DFT-PBEsol predicts that a neutral N vacancy in theta-TaN (P-6m2) (36-atom cell) has an electronic DOS in a window of about ±0.4 eV centered on the Fermi energy of 0.215 states/eV per atom.

DFT-PBE gives a neutral Zr-on-Se antisite (site 4 of 5) in a sheet of Hf2ZrSe5Te (27-atom cell) an electronic DOS in a window of about ±0.4 eV centered on the Fermi energy of 0.381 states/eV per atom.

DFT-PBE predicts that Zr₂CN (#164) has an electronic DOS in a window of about ±0.4 eV centered on the Fermi energy of 0.231 states/eV per atom.

DFT-PBE gives Ti substituting for W in WMn2Sn (Fm-3m) (12.5% Ti) (remark: doubtful) an electronic DOS in a window of about ±0.4 eV centered on the Fermi energy of 0.563 states/eV per atom.

DFT-PBE gives Ba2CaPbO (P4/mmm) an electronic DOS in a window of about ±0.4 eV centered on the Fermi energy of 0.259 states/eV per atom, a VRH shear modulus G of 24.77 GPa and an isotropic Young's modulus in the Voigt–Reuss–Hill (VRH) scheme of 61.02 GPa.

DFT-PBEsol gives the point defect In_Cd in Li₂CdPb (#225) (1 in 8) (remark: doubtful) an electronic DOS in a window of about ±0.4 eV centered on the Fermi energy of 0.273 states/eV per atom.

PBE+D3(BJ) gives the neutral point defect Tiᵢ in alpha-titanous chloride (32-atom cell) an electronic DOS in a window of about ±0.4 eV centered on the Fermi energy of 0.549 states/eV per atom, a spin polarisation in the vicinity of the Fermi level of 63.74 %, a total magnetic moment per cell of 7.999 Bohr magnetons and a maximum atom-resolved spin moment of 0.955 Bohr magnetons.

DFT-PBE gives the point defect Sb_Pt in PtSeTe (#156) (11.1% Sb) an electronic DOS in a window of about ±0.4 eV centered on the Fermi energy of 0.337 states/eV per atom.

DFT-r2SCAN predicts that the point defect Cd_Sn (site 1 of 2) in AgCu₅Sn₂ (#25) (25% Cd) has an electronic DOS in a window of about ±0.4 eV centered on the Fermi energy of 0.269 states/eV per atom.

DFT-PBE gives TiP (P63/mmc) an electronic DOS in a window of about ±0.4 eV centered on the Fermi energy of 0.402 states/eV per atom.

rev-vdW-DF2 gives S substituting for B in Re7B3 (P63mc) (8.33% S) an electronic DOS in a window of about ±0.4 eV centered on the Fermi energy of 0.543 states/eV per atom.

DFT-PBE gives a neutral Te vacancy in CoTe2 (Pnnm) (24-atom cell) an electronic DOS in a window of about ±0.4 eV centered on the Fermi energy of 0.647 states/eV per atom.

DFT-PBEsol predicts that PbSnTe₂ (#51) has an electronic DOS in a window of about ±0.4 eV centered on the Fermi energy of 0.159 states/eV per atom.

DFT-r2SCAN predicts that the point defect Zn_Ga (next to 8 Ga and 4 Ta) in TaNbGa₆ (#123) (1 in 24) has an electronic DOS in a window of about ±0.4 eV centered on the Fermi energy of 0.167 states/eV per atom.

DFT-PBE predicts that ZnPb (#221) (remark: doubtful) has an electronic DOS in a window of about ±0.4 eV centered on the Fermi energy of 0.467 states/eV per atom.

AM05 gives vanadium substituting for Re in TiReSi (#157) (1 in 9) an electronic DOS in a window of about ±0.4 eV centered on the Fermi energy of 0.424 states/eV per atom.

rev-vdW-DF2 predicts that NbWSe₂Te₂ (#187) (remark: doubtful) has an electronic DOS in a window of about ±0.4 eV centered on the Fermi energy of 0.501 states/eV per atom.

optB88-vdW predicts that Bi substituting for S (site 1 of 5) in Nb2W2S5Se3 (P3m1) (1 in 15) has an electronic DOS in a window of about ±0.4 eV centered on the Fermi energy of 0.332 states/eV per atom.

MS2 predicts that Ta₅Nb₃C₂N₂ (#6) has an electronic DOS in a window of about ±0.4 eV centered on the Fermi energy of 0.374 states/eV per atom.

PBE+D3 predicts that the point defect Sb_Sn in SnSi₃C₂Ge₂ (#156) (1 in 4) has an electronic DOS in a window of about ±0.4 eV centered on the Fermi energy of 0.169 states/eV per atom.

DFT-PBEsol gives a neutral Pd vacancy in Pt3PdSi4 (Pm) (32-atom cell) an electronic DOS in a window of about ±0.4 eV centered on the Fermi energy of 0.251 states/eV per atom.

revPBE predicts that Si₅C₂Ge₃ (#160) has an electronic DOS in a window of about ±0.4 eV centered on the Fermi energy of 0.144 states/eV per atom.

DFT-r2SCAN predicts that CsCl-type cobalt monosilicide (#221) has an electronic DOS in a window of about ±0.4 eV centered on the Fermi energy of 0.311 states/eV per atom, a spin polarisation in the vicinity of the Fermi level of -37.95 % and a maximum atom-resolved spin moment of 0.967 Bohr magnetons.

DFT-PBEsol predicts that YIr2Si2 (I4/mmm) has an electronic DOS in a window of about ±0.4 eV centered on the Fermi energy of 0.325 states/eV per atom.